First-principles data

| Formula | Case | Method | Remark | Result |
|---|---|---|---|---|
| adsorbate-free TiN(100) | ordered monolayer of the carboxylic acid C12H22O2 (R-COOH → RCOO* + ½ H2, R = undec-10-enyl), molecules packed at 3.2 per nm², 2 to a cell | rev-vdW-DF2 | - | number of gauche defects in the chains 0 per cell; mean number of adsorbate–substrate bonds 2 per molecule; average O–Ti bond length (molecule–surface) 2.08 Å |
| adsorbate-free Ta(110) surface | ordered monolayer of the sulfonic acid C10H5F17O3S (R-SO3H → RSO3* + ½ H2, R = 1H,1H,2H,2H-perfluorodecyl), molecules packed at 3.72 per nm², 2 to a cell | rev-vdW-DF2 | - | number of gauche defects in the chains 1 per cell; mean number of adsorbate–substrate bonds 3 per molecule; average O–Ta bond length (molecule–surface) 2.26 Å |
| adsorbate-free Ir(111) surface | ordered monolayer of the sulfonic acid C12H26O3S (R-SO3H → RSO3* + ½ H2, R = dodecyl), molecules packed at 3.93 per nm², 1 to a cell | rev-vdW-DF2 | - | number of gauche defects in the chains 0 per cell; mean number of adsorbate–substrate bonds 2 per molecule; average O–Ir bond length (molecule–surface) 2.13 Å |
| bare RuO2(110) | ordered monolayer of the alcohol C4H10O (R-OH → RO* + H*, R = butyl, H* on a surface anion), 3.4 molecules per nm², 2 per cell | rev-vdW-DF2 | r2SCAN+rVV10's magnetism here may be an artefact; without spin, though the layer may be magnetic | number of gauche defects in the chains 0 per cell; mean number of adsorbate–substrate bonds 1 per molecule; average O–Ru bond length (molecule–surface) 1.97 Å |
| adsorbate-free Mo(110) surface | ordered monolayer of the sulfonic acid C10H5F17O3S (R-SO3H → RSO3* + ½ H2, R = 1H,1H,2H,2H-perfluorodecyl), molecules packed at 2.38 per nm², 1 to a cell | rev-vdW-DF2 | - | number of gauche defects in the chains 0 per cell; mean number of adsorbate–substrate bonds 3 per molecule; average O–Mo bond length (molecule–surface) 2.25 Å |
| clean anatase TiO2(101) surface | ordered monolayer of the phosphonic acid C11H26NO3P (R-PO(OH)2 → RPO3H* + H*, R = 11-aminoundecyl, H* on a surface anion), molecules packed at 5.17 per nm², 2 to a cell | rev-vdW-DF2 | protons moved, so the layer isn't quite the equation's product | number of gauche defects in the chains 0 per cell; mean number of adsorbate–substrate bonds 1 per molecule; average O–Ti bond length (molecule–surface) 2.06 Å |
| adsorbate-free Ti(0001) surface | ordered monolayer of the amine C10H6F17N (R-NH2 → RNH2*, R = 1H,1H,2H,2H-perfluorodecyl), molecules packed at 3.37 per nm², 1 to a cell | rev-vdW-DF2 | r2SCAN+rVV10's magnetism here may be an artefact; without spin, though the layer may be magnetic | number of gauche defects in the chains 0 per cell; mean number of adsorbate–substrate bonds 1 per molecule; d(N_mol–Ti_surf) 2.24 Å |
| bare tetragonal SrTiO3(001), TiO2-ended | ordered monolayer of the carboxylic acid C19H38O2 (R-COOH → RCOO* + H*, R = octadecyl, H* on a surface anion), molecules packed at 4.95 per nm², 3 to a cell | rev-vdW-DF2 | - | number of gauche defects in the chains 0 per cell; mean number of adsorbate–substrate bonds 1.33 per molecule; average O–Ti bond length (molecule–surface) 2.01 Å |
| adsorbate-free AlN(10-10) | ordered monolayer of the carboxylic acid C13H26O2 (R-COOH → RCOO* + H*, R = dodecyl, H* on a surface anion), molecules packed at 3.24 per nm², 1 to a cell | rev-vdW-DF2 | - | number of gauche defects in the chains 0 per cell; mean number of adsorbate–substrate bonds 2 per molecule; average O–Al bond length (molecule–surface) 1.89 Å |
| adsorbate-free Rh(111) surface | ordered monolayer of the alcohol C12H26O (R-OH → RO* + ½ H2, R = dodecyl), molecules packed at 5.36 per nm², 1 to a cell | rev-vdW-DF2 | - | number of gauche defects in the chains 0 per cell; mean number of adsorbate–substrate bonds 2 per molecule; average O–Rh bond length (molecule–surface) 2.12 Å |
| hydroxylated wurtzite ZnO(0001), with 5.6 bridging OH per nm² | ordered monolayer of the silanetriol C10H7F17O3Si (O-H* + R-Si(OH)3 → O-Si(OH)2R* + H2O, R = 1H,1H,2H,2H-perfluorodecyl), molecules packed at 3.7 per nm², 2 to a cell | rev-vdW-DF2 | the polar slab has an unscreened field; the silanes aren't cross-linked; protons moved, so the layer isn't quite the equation's product; includes a rearrangement of the surface | number of gauche defects in the chains 0 per cell; mean number of adsorbate–substrate bonds 2.5 per molecule; average Si–O bond length (molecule–surface) 1.63 Å; average O–Zn bond length (molecule–surface) 2.05 Å |
| rutile GeO2, clean (110) surface | ordered monolayer of the amine C18H39N (R-NH2 → RNH2*, R = octadecyl), molecules packed at 3.74 per nm², 2 to a cell | rev-vdW-DF2 | sensitive to the slab's thickness | number of gauche defects in the chains 0 per cell; mean number of adsorbate–substrate bonds 1 per molecule; average N–Ge bond length (molecule–surface) 2.11 Å |
| bare RuAl(110) | ordered monolayer of the alcohol C18H38O (R-OH → RO* + ½ H2, R = octadecyl), 3.19 molecules per nm², 2 per cell | rev-vdW-DF2 | r2SCAN+rVV10's magnetism here may be an artefact | number of gauche defects in the chains 0 per cell; mean number of adsorbate–substrate bonds 3 per molecule; average O–Al bond length (molecule–surface) 1.98 Å; average O–Ru bond length (molecule–surface) 2.46 Å |
| adsorbate-free GaN(10-10) | ordered monolayer of the alcohol C18H38O (R-OH → RO* + H*, R = octadecyl, H* on a surface anion), molecules packed at 2.43 per nm², 2 to a cell | rev-vdW-DF2 | - | number of gauche defects in the chains 0 per cell; mean number of adsorbate–substrate bonds 1 per molecule; average O–Ga bond length (molecule–surface) 1.83 Å |
| hydroxylated monoclinic HfO2(001) with 7.6 bridging OH per nm² | ordered monolayer of the silanetriol C10H7F17O3Si (O-H* + R-Si(OH)3 → O-Si(OH)2R* + H2O, R = 1H,1H,2H,2H-perfluorodecyl), molecules packed at 3.79 per nm², 1 to a cell | rev-vdW-DF2 | the silanes aren't cross-linked | number of gauche defects in the chains 1 per cell; mean number of adsorbate–substrate bonds 3 per molecule; average Si–O bond length (molecule–surface) 1.79 Å; d(O_mol–Hf_surf) 2.26 Å |
| bare NiAl(110) | ordered monolayer of the carboxylic acid C12H25NO2 (R-COOH → RCOO* + ½ H2, R = 11-aminoundecyl), 3.46 molecules per nm², 2 per cell | rev-vdW-DF2 | - | number of gauche defects in the chains 0 per cell; mean number of adsorbate–substrate bonds 2 per molecule; average O–Al bond length (molecule–surface) 1.91 Å |